When tetragonal TiFe₂Zn (I4/mmm) is calculated with r2SCAN, the enthalpy of formation is -0.05 eV atom⁻¹. We ran r2SCAN on tetragonal TlCu₂VO₄ (P4₂/nmc) and found that its enthalpy of formation is -1.48 eV atom⁻¹. We ran r2SCAN on cubic Ru₂VIn (Fm3̄m) and found that its enthalpy of formation is -0.23 eV atom⁻¹. We ran PBE on Ho2TmNbO7 (Cm) and found that its enthalpy of formation is -3.35 eV atom⁻¹. When LiFe2SbO6 (Fdd2) is calculated with r²SCAN+U, the enthalpy of formation is -1.68 eV atom⁻¹. We ran r²SCAN+rVV10 on tetragonal CsBa₂Cl₅ (I4/mcm) and found that its enthalpy of formation is -2.82 eV atom⁻¹. When triclinic V₅O₁₁ (P1̄) is calculated with r2SCAN, the enthalpy of formation is -2.54 eV atom⁻¹. We ran r2SCAN on orthorhombic CaPtCd₂ (Cmcm) and found that its enthalpy of formation is -0.63 eV atom⁻¹.